Ga for Ge in the film (site 15, with 5 Ti, 2 Ge and 2 Si as neighbours) at a contact of amorphous Ti0.50(Si,Ge)0.50 on Si0.5Ge0.5, wide sample 4 by a tunnelling model on HSE06 with spin–orbit coupling → log10 of the contact resistivity in Ω cm² -8.79